r²SCAN+rVV10 gives ZnGa2GeN4 [I-42m] a net magnetization of 0.00 μB per atom.

DFT (r2SCAN) predicts that Ni8Ir [I4/mmm] has a net magnetization of 0.80 μB per atom.

DFT (r2SCAN) predicts that tetragonal Cu2MgGeTe4 [I-42m] has a net magnetization of 0.00 μB per atom.

DFT (r2SCAN) predicts that tetragonal Y4Au2O [I4/mmm] has a net magnetization of 0.00 μB per atom.

LAK gives tetragonal BaBe2P2 [I4/mmm] a net magnetization of 0.00 μB per atom.

DFT (r2SCAN) predicts that hexagonal MoRu7 [P-6m2] has a net magnetization of 0.00 μB per atom.

DFT (r2SCAN) gives bct triiron boride a net magnetization of 1.82 μB per atom.

r²SCAN+rVV10 gives trigonal Pb2GeTeSe2 [P3m1] a net magnetization of 0.00 μB per atom.

DFT (r2SCAN) predicts that orthorhombic Sr3CdS4 [Pmmm] has a net magnetization of 0.00 μB per atom.

r²SCAN+rVV10 predicts that triclinic Ag2HgGeSe3S [P1] has a net magnetization of 0.00 μB per atom.

DFT (r2SCAN) predicts that orthorhombic K2Cu5Te5 [Cmcm] has a net magnetization of 0.00 μB per atom.

DFT (r2SCAN) predicts that orthorhombic HfAu3 [Pmmn] has a net magnetization of 0.00 μB per atom.

optB86b-vdW gives tetragonal HfTe [P4/nmm] a net magnetization of 0.00 μB per atom.

r²SCAN+rVV10 gives tetragonal MgRuSn4 [I4/mcm] a net magnetization of 0.00 μB per atom.

DFT (r2SCAN) gives Zr2NiAl3 [R-3m] a net magnetization of 0.00 μB per atom.

r²SCAN+rVV10 predicts that monoclinic Ba2S3 [C2/m] has a net magnetization of 0.00 μB per atom.